First-principles data

Task: estimate the DFT (r2SCAN) result for a Ga atom (bonded to 4 O at 1.85 to 1.88 Å) in amorphous mixed oxide of indium, gallium and zinc in the atomic proportions 3:1:2 (sample 1, generated by quenching, no defect introduced) (remark: such values missed their lab check; a learned potential made the glass).
Answer: ⁷¹Ga C_Q 13.9 MHz and electric field gradient asymmetry parameter 0.76

Task: estimate the optB88-vdW//rev-vdW-DF2 result for SiCl on Si-terminated t-MoSi2(112) (cell cross-section 1.24 nm^2) (remark: not checked against measurements; the surface itself rearranges; may be far too high, as forms that rebuild the surface were set aside).
Answer: E_f/adsorbate (mean) at 4.8 per nm², gas references SiH4, HCl and H2 -1.20 eV and E_f/adsorbate (mean) at 6.5 per nm², gas references SiH4, HCl and H2 -1.17 eV